Calculated properties

* In3Ga2AlN6 (Cm), -1% uniaxial strain along [001]: SevenNet-0 (machine-learned potential) volume per atom 13.6 Å³ per atom
* HfSi4Ti2Zr (#6), under biaxial strain of +1.5% in the (010) plane: DFT (PBEsol) DOS within ~0.2 eV of E_F 0.311 states/eV per atom, energy relative to the unstrained structure 5.890 meV atom⁻¹, average in-plane stress (tensile positive) 4.018 GPa
* BrGe2IP2Sn2, nanosheet, biaxial strain ε_∥ = -0.75%: DFT (PBE) (remark: doubtful) conduction band minimum below the vacuum level 4.25 eV
* CoFe5 (#164), under biaxial strain of -0.8% in the (0001) plane: r2SCAN meta-GGA calculated bandgap 0.00 eV